Calculated properties

HSE run on PdPt4Ag3 (space group #38) (remark: doubtful: it includes the strain energy of another functional's geometry) finished: formation energy from the elements = -0.06 eV atom⁻¹
r²SCAN run on Ba2TiO4 (space group #14), Ba-site Na (Na_Ba) (6-fold site), sublattice concentration 1/8 finished: calculated largest energy gap near the Fermi level = 3.702 eV, calculated energy gap between occupied and unoccupied states = 0.837 eV
HSE12+SOC run on YPtAg (space group #11) finished: calculated bandgap = 0.00 eV
GGA-PBEsol run on MoPd9Ag2 (space group #123), neutral O in an interstitial position (O_i), relative to the pure elements, supercell of 24 atoms finished: ΔEf = 0.17 eV
r²SCAN run on Y2CoAl4Ge2 (space group #139), (101) face, 8.0 Å slab finished: DOS within ~0.2 eV of EF = 0.571 states/eV per atom
SCAN+rVV10 run on Si4C (space group #12), neutral Si monovacancy (V_Si) (site 3 of 4), calculated in a cell of 30 atoms finished: DOS within ~0.4 eV of EF = 0.172 states/eV per atom
HISS run on CdHgZnSe3 (space group #8), (010) face, 4.2 Å slab finished: ionization potential (IP) = 6.45 eV
r²SCAN+rVV10 run on GeSeTe (space group #11) finished: unit cell dimension a = 6.126 angstrom, cell parameter along the b axis = 3.897 angstrom, unit cell dimension c = 6.971 angstrom, ρ_calc = 5.745 g/cm^3, average nearest-neighbor distance ⟨dNN⟩ = 2.642 angstrom, lattice parameter β (conventional cell) = 104.1 degrees [observed: GeSeTe (α): density = 5.6 g/cm³]
SOGGA run on La3Bi2S (space group #164), S-site Se (Se_S), sublattice concentration 1/4 finished: DOS within ~0.4 eV of EF = 0.388 states/eV per atom
r²SCAN run on Y2Ir3PdGa4 (space group #115), neutral Ga monovacancy (V_Ga) (site 1 of 3), calculated in a cell of 30 atoms finished: DOS within ~0.4 eV of EF = 0.467 states/eV per atom
GGA-PBEsol run on Ca2MnI6, I-site Br (Br_I) in a sheet, sublattice concentration 1/24 finished: conduction band minimum below the vacuum level = 3.99 eV
HSE03 run on Ga2AlAsTe3 (space group #8), (010) face, 6.1 Å slab finished: conduction band minimum below the vacuum level = 4.46 eV
GGA-PBEsol run on Hf2Ti3Ge4 (space group #14), (010) face, 10.3 Å slab finished: electron work function = 3.49 eV
HSE run on SrPt6Ga4 (space group #187), neutral C in an interstitial position (C_i), calculated in a cell of 33 atoms finished: DOS within ~0.4 eV of EF = 0.299 states/eV per atom
r²SCAN+D3(BJ) run on Sb6Se4Te5 (space group #12) finished: mean interlayer d-spacing = 10.21 angstrom
r²SCAN run on IrO3 (space group #167), neutral O self-interstitial (O_i), oxygen-rich, 32 atoms/cell finished: ΔEf = 2.56 eV
GGA-PBEsol run on Zr3In, (0001)-cut slab, roughly 10 angstroms thick finished: DOS within ~0.2 eV of EF = 1.553 states/eV per atom
GGA-PBEsol run on Li5CuO4, (100)-cut slab, slab thickness of about 10 Å, indexed in the ordered cell, Li atoms nearest the surface replaced with Na finished: conduction band minimum below the vacuum level = 1.28 eV
HISS run on Co2Pt2Cu (space group #44), (110) face, 4.3 Å slab (remark: doubtful: it includes the strain energy of another functional's geometry) finished: E_surf = 1.45 J/m2
HSEsol run on Co4Ni3 (space group #176), (0001) face, 9.9 Å slab (remark: doubtful) finished: spin polarization ratio near the Fermi energy = 14.36 %
r²SCAN run on Ba2Zn, (110)-cut slab, ≈12 Å thick, Ba → Hf substitution at the outermost Ba sites finished: electron work function = 3.61 eV
r²SCAN run on AuNiBi2 (space group #164), (10-10) face, 7.5 Å slab finished: average nearest-neighbor distance ⟨dNN⟩ = 2.688 angstrom, slab thickness d between the centres of the outermost atoms = 6.115 angstrom, shortest interatomic distance = 2.668 angstrom
r²SCAN+SOC run on SnSTe (space group #160), neutral antisite Sn on the Te sublattice (Sn_Te) (3-fold site), relative to the pure elements, supercell of 24 atoms (remark: doubtful: it includes the strain energy of another functional's geometry) finished: ΔEf = 0.37 eV
MACE-MPA-0 (machine-learned potential) run on SrIrIn2 (space group Cmcm), (001) surface, 8.0 Å film finished: E_surf = 0.75 J/m2
mBEEF run on ordered Hf0.25Zr0.5Ti0.25Si2 (space group #38), Zr-site Ta (Ta_Zr), doped with 25% tantalum finished: DOS within ~0.4 eV of EF = 0.307 states/eV per atom
r²SCAN run on Sc2GaAl2N5 (space group F222) finished: mean atomic volume = 12.2 A^3/atom
GGA-PBEsol run on Pd3Ni (space group #12), Pd-site Fe (Fe_Pd) (site 1 of 3), sublattice concentration 1/24 finished: unit cell dimension a = 5.344 angstrom, cell parameter along the b axis = 5.343 angstrom, unit cell dimension c = 8.059 angstrom, average distance from the dopant site to its 12 nearest neighbors = 2.634 angstrom, per-atom volume change ΔV/V0 = -0.642 %
r²SCAN run on Ag2SnSe3 (space group #36), (010) face, 11.0 Å slab finished: conduction band minimum below the vacuum level = 4.78 eV
EV93 run on NaCl-type GaN, (110) face, 13.4 Å slab finished: conduction band minimum below the vacuum level = 4.05 eV [observed: GaN (P63mc): electron affinity = 4.11 eV]
r²SCAN+rVV10 run on CoCN2 (space group #194), neutral H in an interstitial position (H_i), calculated in a cell of 32 atoms finished: DOS within ~0.4 eV of EF = 0.180 states/eV per atom, spin polarization ratio near the Fermi energy = -52.50 %, total magnetic moment per cell = 8.994 Bohr magnetons, largest atomic spin magnetic moment = 2.243 Bohr magnetons
r²SCAN run on B6P5As (space group #8) finished: calculated largest energy gap near the Fermi level = 1.345 eV, calculated energy gap between occupied and unoccupied states = 1.345 eV
GGA-PBEsol run on Cu3AgCd2Si2S4Te4 (space group #5) (remark: doubtful: the gap is so narrow that the bands may be inverted) finished: effective mass of electrons = 0.13 mₑ